First-principles data

r2SCAN predicts that Co3CrSe4 in P-43m has an electron density-of-states effective mass of 6.8 m_e, a Nc at 300 K of 4.4e+20 cm⁻³, a ΔE to next CB (same spin) of 0.02 eV, a valence-band hole effective mass of 3.3 m_e, a DOS effective mass m*_DOS (holes) of 5.4 m_e and an effective valence band density of states (300 K) of 3.2e+20 cm⁻³.

r2SCAN+rVV10 gives C10H10ClCrNO3 in P-1 a calculated smallest valence-to-conduction band separation at the same k-point of 2.49 eV.

r2SCAN predicts that Ag7MgF12 in R-3 has an atomic volume of 20 Å3/atom.

r2SCAN gives Ba11Os4O24 in I41/a a bulk-to-shear modulus ratio of 2.44, a longitudinal sound velocity of 4.51 km/s, a transverse wave speed cT of 2.32 km/s, a mean sound speed of 2.60 km/s, a ΘD of 306 K and a minimum lattice thermal conductivity κ_min of 0.80 W/(m·K).

r2SCAN predicts that Y3DyN4 in Pm-3m has an atomic volume of 15 Å3/atom.

r2SCAN+rVV10 shifted to the HSE06 gap gives AlZnCsAs2 in Cmme a na(589 nm) of 3.11, a real part of the refractive index for E ∥ b at 589 nm of 2.78 and an index of refraction for c-polarized light (589 nm) of 3.17.

r2SCAN gives Ni2MnY in R-3m a reflectance at 450 nm of 56 %, a reflectance at 550 nm of 55 %, a reflectance at 633 nm of 59 % and a reflectance at 650 nm of 60 %.

r2SCAN predicts that Ce2MgCu2 in P4/mbm has a N(EF) of 0.97 per eV per atom.

r2SCAN gives Hf2Ni4ZnIn in P-3m1 a reflectance at 450 nm of 44 %, a reflectance at 550 nm of 42 %, a reflectance at 633 nm of 48 % and a reflectance at 650 nm of 49 %.

r2SCAN predicts that Sr4Ag3In in Pmm2 has a bare plasma frequency ωpl of 3.06 eV, a √⟨v_F²⟩ of 4.06 ×10⁵ m/s, a resistivity–mean free path product (ρλ) of 24.4 ×10⁻¹⁶ Ω m², a plasma frequency along the direction where it is lowest of 2.46 eV, a maximum Drude plasma frequency of 3.53 eV and a figure of merit ρλ along the optimal transport axis of 19.5 ×10⁻¹⁶ Ω m².

r2SCAN gives ScNa3Si2O7 in Pnma an average QTAIM charge of Na of 0.89 e, an average QTAIM charge of Sc of 2.17 e, an average QTAIM charge of Si of 3.31 e and an average QTAIM charge of O of -1.64 e.

r2SCAN predicts that Cs3RbK2F6 in C2/m has a splitting of the top two valence bands of 0.00 eV.

r2SCAN predicts that Ni2ScAs2 in P4/nmm has a N(EF) of 0.57 per eV per atom.

r2SCAN predicts that Pd2CaF6 in C2/c has an electron effective mass perpendicular to the ab plane of 1.8 m_e, an electron m* (∥ a) of 7.1 m_e and an effective mass of electrons along the crystallographic b axis of 12 m_e.

r2SCAN gives Al4InCu15 in P4/mmm a n(Al 3p) per atom summed over filled states of 2.7 and an Al 3p-band center vs. EF (occupied states) of -4.10 eV.

r2SCAN predicts that Zr6C2NSe3 in C2/m has an avg. Im ε_inter for λ from 800 to 2500 nm of 21.